Computed values

Compound; Space group; Case; Method; Result
Ni4 Pt4 Ru4 Ta3 Ti1; #71; -; PBEsol; "electronic DOS in a window of about ±0.4 eV centered on the Fermi energy 0.747 states/eV per atom; enthalpy of mixing ΔH_mix from the Pmmm end members TaRuNiPt and TiRuNiPt -3.995 meV/atom"
Ba2 Ga3 Ge4 In1; #115; neutral Ge monovacancy (V_Ge) (site 3 of 3), cell size N_atoms = 30; HSE06; electronic DOS in a window of about ±0.4 eV centered on the Fermi energy 0.318 states/eV per atom